{"compound": "ZrNbO4", "space_group": "P21", "method": "MACE-MPA-0 (machine-learned potential)", "remark": "without LO-TO splitting", "highest optical phonon frequency at Γ [cm⁻¹]": 606}
{"compound": "lead zirconate", "space_group": "Amm2", "system": "at 6 GPa", "method": "DFT (PBEsol)", "calculated VBM–CBM gap [eV]": 2.57}